PBEsol gives tetragonal Se₃S₅ (space group I4/mmm) (remark: doubtful: it includes the strain energy of another functional's geometry) an energy of mixing from S and Se in the Cmmm structure of 13.56 meV/atom.